According to DFT-r2SCAN, C6H17PN2O5 (P-1) has a calculated E_gap of 5.5 eV.
According to DFT-HSE06, Cs4MgCdSi2 (C2/m, No. 12) has a calculated E_gap of 0.7 eV.
According to DFT-HSE06, MgCdHg4S6 (Cm, No. 8) (-1.6% uniaxial strain along [100]) has a calculated E_gap of 1.3 eV.
According to DFT-PBEsol, NiIn5 (I4/mcm) (-1.5% biaxial strain in the (001) plane) has a calculated E_gap of 0.0 eV.